Simulation summary

Within r²SCAN, Al substituting for Ge in Hf4SnGe (space group P4/mcc) (25% Al) is found to have an electronic DOS in a window of about ±0.4 eV centered on the Fermi energy of 0.478 states/eV per atom.
Al_Si (site 1 of 2) in Ta2MoSi2C5 (space group P3m1, trigonal) (substitution level 1/8) was studied in r²SCAN+SOC, where its electronic DOS in a window of about ±0.4 eV centered on the Fermi energy equals 0.379 states/eV per atom.
Within r²SCAN, Sc_Co in Fe2CoGe (space group F-43m, cubic) (substitution level 1/8) is found to have an electronic DOS in a window of about ±0.4 eV centered on the Fermi energy of 0.609 states/eV per atom, a spin polarisation of the electronic states near the Fermi level of -38.47 %, a total spin moment per cell of 46.38 μB and a largest local magnetic moment (spin contribution) of 2.912 μB.
Within HISS, Ca3RhZn3 (space group P-1) is found to have an electronic DOS in a window of about ±0.4 eV centered on the Fermi energy of 0.469 states/eV per atom.
Within HSE12, a 2D slab of NbMo2SSe5 is found to have an electronic DOS in a window of about ±0.4 eV centered on the Fermi energy of 0.198 states/eV per atom.
Within r²SCAN, v_Ni[0] (next to 11 Ni and 1 Sb) in Ni8Sb (space group I4/mmm, tetragonal) (supercell of 27 atoms) is found to have an electronic DOS in a window of about ±0.4 eV centered on the Fermi energy of 1.086 states/eV per atom, a spin polarisation of the electronic states near the Fermi level of -59.84 %, a total spin moment per cell of 11.33 μB and a largest local magnetic moment (spin contribution) of 0.749 μB.
Zr_Al[0] in Zr2AlC (space group R-3m, rhombohedral) (supercell of 28 atoms) was studied in HSE06, where its electronic DOS in a window of about ±0.4 eV centered on the Fermi energy equals 0.398 states/eV per atom.
Within r²SCAN, a neutral H interstitial in MnCoNi6 (space group C2/m) (32-atom cell) is found to have an electronic DOS in a window of about ±0.4 eV centered on the Fermi energy of 0.826 states/eV per atom, a spin polarisation of the electronic states near the Fermi level of -63.34 %, a total spin moment per cell of 38.67 μB and a largest local magnetic moment (spin contribution) of 3.599 μB.
Within rev-vdW-DF2, Sn_Hf in hafnium tritelluride (space group P21/m, monoclinic) (25% Sn-doped) is found to have an electronic DOS in a window of about ±0.4 eV centered on the Fermi energy of 0.535 states/eV per atom.
Within mBEEF, Hg_Al (next to 3 Al and 8 Cu) in η2-AlCu (10% Hg-doped) is found to have an electronic DOS in a window of about ±0.4 eV centered on the Fermi energy of 0.218 states/eV per atom.
Within HISS, Hf_Ti (site 1 of 2) in D024 TiPd3 (space group P63/mmc, hexagonal) (substitution level 1/12) is found to have an electronic DOS in a window of about ±0.4 eV centered on the Fermi energy of 0.240 states/eV per atom.
Within r²SCAN, v_Ba[0] in Ba2MgCu2 (space group P4/mbm, tetragonal) (supercell of 40 atoms) is found to have an electronic DOS in a window of about ±0.4 eV centered on the Fermi energy of 0.637 states/eV per atom.